Calculated properties

In2LuLa5N2 in I4/mmm, #139
functional: HSE06
remark: without LO-TO splitting
highest optical phonon frequency at Γ: 397 1/cm

TiSn3S6Se2 in C2/m
functional: PBEsol
remark: without LO-TO splitting
highest optical phonon frequency at Γ: 326 1/cm

Li2O in Pnma, +1% uniaxial strain along [010]
functional: r2SCAN+D4
calculated smallest direct gap: 6.570 eV

SnZrHfSe6 in P312, #149, -1.5% biaxial strain in the (0001) plane, other dimensions held
functional: r2SCAN+D3(BJ)
E(ε) − E(0): 5.105 meV/atom
half-trace of the in-plane stress tensor (compression negative): -2.147 GPa

GaAgSc2 in P4/mmm, #123
functional: r2SCAN
density: 5.720 g/cc
⟨dNN⟩: 2.933 angstrom
unit-cell parameter a: 4.797 angstrom
c lattice constant: 3.375 angstrom
mean distance between the silver site and the 8 closest atoms: 2.933 angstrom

BaPbMo2O6 in Fm-3m
functional: LDA
aggregate shear-wave velocity VS: 3.151 km s⁻¹
Debye temperature (elastic): 454.5 K

Ca2Cu2NAs in P-6m2
functional: HSE06
volume: 16.9 Å3/atom

Ti3S2Se3Te in P3m1, #156
functional: r2SCAN+rVV10
remark: without LO-TO splitting
highest optical phonon frequency at Γ: 357 1/cm

Al2GaPAs2 in P3m1, #156
functional: WC
calculated energy gap: 1.17 eV

SnCoLa3 in Pm-3m, #221
functional: SevenNet-l3i5 (machine-learned potential)
polycrystalline P-wave velocity: 3.151 km s⁻¹
aggregate shear-wave velocity VS: 1.361 km s⁻¹
Debye temperature (elastic): 145.7 K

Pt3PdFe4 in I4/mmm, #139
functional: PBEsol+SOC
average DOS within approximately ±0.2 eV of the Fermi level: 0.694 states/eV per atom
highest spin magnetic moment among all atomic sites: 2.912 μ_B
largest magnitude of the atomic orbital moment μL: 0.069 μ_B

CuC2N2S2 in P-1, #2
functional: r2SCAN+D3(BJ)
remark: not the ground state
lowest Γ-point phonon frequency excluding acoustic modes (imaginary reported as negative): 64.96 1/cm

GaCd2CuTe4 in I-4, #82
functional: PET-MAD-S 1.6 (machine-learned potential)
heat of formation: -0.46 eV per atom

MgSn3S2Se2 in R3m
functional: TASK
calculated energy gap: 0.33 eV

Ba2Sn3O8 in C2/m, +1.5% biaxial strain in the (001) plane
functional: rigid-ion Morse (force field)
E(ε) − E(0): 2.981 meV/atom
half-trace of the in-plane stress tensor (compression negative): 1.906 GPa

ZnCa3O4 in Pm, #6
functional: HSE06
calculated smallest direct gap: 3.747 eV

HgPb2MgTe4 in Pm, #6
functional: vdW-DF2
remark: doubtful: it includes the strain energy of another functional's geometry
heat of formation: -0.38 eV per atom

Mg3Sr2O5 in Immm, #71, +0.8% uniaxial strain along [001]
functional: HISS
lowest Γ-point phonon frequency excluding acoustic modes (imaginary reported as negative): -90.65 1/cm

GaInBP3 in Cm, #8
functional: PET-MAD-S 1.6 (machine-learned potential)
remark: without LO-TO splitting
highest optical phonon frequency at Γ: 670 1/cm

HgBa2AsSb in P2_1/m, #11
functional: PET-OMAD-S (machine-learned potential)
volume: 35.6 Å3/atom

ordered Al0.5Ga1.5Se3 in P1, #1
functional: r2SCAN
calculated smallest direct gap: 1.612 eV

NbGaF6 in Fm-3m, #225
functional: r2SCAN
heat of formation: -2.94 eV per atom

AgPd in Pm-3m, #221
functional: PBEsol
remark: doubtful: the average over energy may be far from the value at the Fermi level itself, and can even change the other way
average DOS within approximately ±0.2 eV of the Fermi level: 0.763 states/eV per atom

SrCa2S3 in P-3m1
functional: LDA
Debye temperature (elastic): 419.9 K

LuSc3N4 in P-43m
functional: r2SCAN
density: 5.028 g/cc
⟨dNN⟩: 2.132 angstrom
unit-cell parameter a: 4.944 angstrom
mean distance between the lutetium site and the 4 closest atoms: 2.196 angstrom

ZnZrF6 in R-3, -1.6% uniaxial strain along [0001]
functional: PBEsol
orientationally averaged electronic relative permittivity εr,∞: 2.234
zero-frequency electronic refractive index (directional average): 1.495
ne − no: -0.007

In4PdNi in P4/mmm, #123
functional: HSE06
lowest Γ-point phonon frequency excluding acoustic modes (imaginary reported as negative): 78.12 1/cm

Nb2SrPb3O9 in P-3m1, #164
functional: r2SCAN
heat of formation: -2.29 eV per atom

Zn2Cd2MgPbSe6 in Cm, #8
functional: HISS
remark: doubtful
hole effective mass (harmonic mean over directions): 1.445 m_e

AlNb2 in Fmmm, #69
functional: PET-MAD-S 1.6 (machine-learned potential)
heat of formation: -0.24 eV per atom

AlLu2CaO in P4/mmm, #123, on the lattice of CaY2AlO
functional: r2SCAN
average DOS within approximately ±0.2 eV of the Fermi level: 0.496 states/eV per atom
isotropically averaged Drude plasma energy: 3.444 eV
Drude ħω_p (ab-plane component): 3.395 eV
intraband plasma frequency ωp (E ∥ c): 3.540 eV
ρ × λ (directional average): 18.65 10⁻¹⁶ Ω m²
ρλ figure of merit for basal-plane transport: 18.21 10⁻¹⁶ Ω m²

FeMn2Ru6Nb3 in Immm, #71
functional: PBEsol
polycrystalline Poisson's ratio ν (Hill average): 0.320
polycrystalline P-wave velocity: 6.069 km s⁻¹
aggregate shear-wave velocity VS: 3.125 km s⁻¹
Debye temperature (elastic): 429.6 K